Computed values

According to r2SCAN on HSE06 geometries, Ga on As's site next to N on As's site in zinc-blende GaAs (F-43m) (charge -1, spin 1/2, about C1 symmetry, nucleus: As with 4 Ga at 2.44 to 2.59 Å, 3.81 Å from the atom with the most spin) (remark: the isotropic part lacks core polarization; in a test radical the isotropic part was over 25% off the all-electron value) has a ⁷⁵As isotropic hyperfine coupling constant a_iso of 69.5 MHz and a ⁷⁵As anisotropic hyperfine constant b (A∥ = a + 2b) of 15.5 MHz.